beta-niobium monohydride
functional: r2SCAN
ρλ figure of merit along the worst transport axis: 12.7 ×10⁻¹⁶ Ω m²